Crystal, Symmetry, Case, Functional, Result
Zn₂PtO₄, "P2₁/m, monoclinic", -, "derived from HSE06, and from the study of doping limits (r2SCAN, against HSE06's band edges)", Fermi energy range ΔE_F between the two doping limits 0.97 eV
BaLa6Al2ThN6, Amm2, -, DFT (r2SCAN), crystal density 6.59 g cm⁻³; cohesive energy of the solid 5.42 eV per atom; D(E_F) 0.393 per eV per atom
RbKTa2Te2O12, C2221, -, hybrid DFT (HSE06), computed band gap 3.90 eV
GeAs2O7, P21/c, -, r2SCAN+rVV10, ΔE_f -1.45 eV per atom
Os₃Ga₂Sb₅, "I4̄3m, cubic", -, hybrid DFT (HSE06), computed band gap 0.84 eV
Li12Mg3Hf2Zr7N18, C2/m, (010) surface, DFT (r2SCAN), surface energy γ 2.16 J m-2
La₂CoMnO₆, "P2₁/c, monoclinic", -, hybrid DFT (HSE06), volume 11.8 A^3/atom
NaBiS₂, "C2/m, monoclinic", -, r2SCAN+rVV10, ΔE_f -0.89 eV per atom
Ni₃GaB₂, "C2/m, monoclinic", -, DFT (r2SCAN), ΔE_f -0.28 eV per atom
Fe₁₃O₂₀, "P2₁/c, monoclinic", -, DFT (r2SCAN), bulk modulus B_0 202 GPa
Co4Ge3Sb6Se3, R-3, -, r2SCAN+rVV10, shear modulus 56 GPa; Young's modulus 140 GPa
Ba₂BeSiO₂N₂, "C2/m, monoclinic", -, r2SCAN+rVV10, bulk modulus B_0 107 GPa